We ran B2GP-PLYP-D3(BJ)//ωB97X-D3(BJ) on the gas-phase dissociative electron attachment e⁻ + Mo(NtBu)2(NMe2)2 → Mo(NtBu)2(NMe2)⁻ + NMe2 (remark: not checked against measurements) and found that its thermodynamic energy threshold E_thr at 0 K is 2.41 eV.
We ran PBE0-D3(BJ)//ωB97X-D3(BJ) on the reaction NbCl4(NCO)(g) + e⁻ → NbCl3(NCO)⁻(g) + Cl(g) (remark: not checked against measurements) and found that its thermodynamic energy threshold E_thr at 0 K is 0.44 eV.
When the reaction ZrCl(NH2)2(g) + e⁻ → Zr(NH2)2⁻(g) + Cl(g) is calculated with ωB97M-V//ωB97X-D3(BJ) (remark: not checked against measurements), the thermodynamic energy threshold E_thr at 0 K is 4.99 eV.
When the gas-phase dissociative electron attachment e⁻ + SnH(NMe2)2 → Sn(NMe2)2⁻ + H is calculated with ωB97M-V//ωB97X-D3(BJ) (remark: not checked against measurements), the thermodynamic energy threshold E_thr at 0 K is 0.71 eV.
We ran B2GP-PLYP-D3(BJ)//ωB97X-D3(BJ) on OH⁻ formation from GaCl2(OH) by gas-phase DEA with loss of neutral GaCl2 (remark: not checked against measurements) and found that its thermodynamic energy threshold E_thr at 0 K is 2.50 eV.
When the gas-phase dissociative ionization e⁻ + CH2=C=O → CHCO + H⁺ + 2 e⁻ (parent molecule: ketene) is calculated with r2SCAN-D4//ωB97X-D3(BJ), the thermodynamic energy threshold E_thr at 0 K is 17.90 eV.
We ran ωB97M-V//ωB97X-D3(BJ) on electron ionization of gaseous Ir(CO)(NO) with neutral loss of Ir(NO) to leave CO⁺ and 2 free electrons (remark: not checked against measurements) and found that its thermodynamic energy threshold E_thr at 0 K is 16.55 eV.
When the gas-phase ion-pair formation e⁻ + n-C3F7OCH3 → CH3OCFCF2CF3⁺ + F⁻ + e⁻ (parent molecule: heptafluoropropyl methyl ether) is calculated with B2GP-PLYP-D3(BJ)//ωB97X-D3(BJ) (remark: not checked against measurements), the thermodynamic energy threshold E_thr at 0 K is 9.11 eV.
When the gas-phase dissociative ionization e⁻ + thd → (CH3)3CC(O)CHCO + tBu⁺ + 2 e⁻ (parent molecule: the neutral radical of the 2,2,6,6-tetramethyl-3,5-heptanedionato ligand) is calculated with ωB97M-V//ωB97X-D3(BJ) (remark: not checked against measurements), the thermodynamic energy threshold E_thr at 0 K is 7.48 eV.
We ran r2SCAN-D4//ωB97X-D3(BJ) on dissociative electron capture by gaseous CCl2Br to give CClBr + Cl⁻ (remark: not checked against measurements) and found that its thermodynamic energy threshold E_thr at 0 K is -0.48 eV.
When the gas-phase ion-pair formation e⁻ + InMe2(Me-amd) → InMe2⁺ + Me-amd⁻ + e⁻ (Me-amd: N,N'-dimethylacetamidinato) is calculated with B2GP-PLYP-D3(BJ)//ωB97X-D3(BJ) (remark: not checked against measurements), the thermodynamic energy threshold E_thr at 0 K is 7.79 eV.
We ran ωB97M-V//ωB97X-D3(BJ) on F⁻ formation from gaseous MoO2F by electron-induced ion-pair dissociation, leaving MoO2⁺ (remark: not checked against measurements) and found that its thermodynamic energy threshold E_thr at 0 K is 11.15 eV.
We ran ωB97M-V//ωB97X-D3(BJ) on CF3CH2⁻ formation through loss of neutral CH3 in DEA to gaseous CF3CH2CH3 (parent molecule: 1,1,1-trifluoropropane) (remark: not checked against measurements) and found that its thermodynamic energy threshold E_thr at 0 K is 2.52 eV.
We ran B2GP-PLYP-D3(BJ)//ωB97X-D3(BJ) on the gas-phase ion-pair formation e⁻ + HfCpCl3 → HfCpCl2⁺ + Cl⁻ + e⁻ (remark: not checked against measurements) and found that its thermodynamic energy threshold E_thr at 0 K is 8.31 eV.
We ran ωB97M-V//ωB97X-D3(BJ) on the gas-phase dissociative electron attachment e⁻ + ZnEt(SiMe3) → ZnEt + SiMe3⁻ (remark: not checked against measurements) and found that its thermodynamic energy threshold E_thr at 0 K is 1.98 eV.
We ran ωB97M-V//ωB97X-D3(BJ) on the gas-phase dissociative ionization e⁻ + SnMe3(OPh) → SnMe2(OPh) + CH3⁺ + 2 e⁻ (remark: not checked against measurements) and found that its thermodynamic energy threshold E_thr at 0 K is 12.69 eV.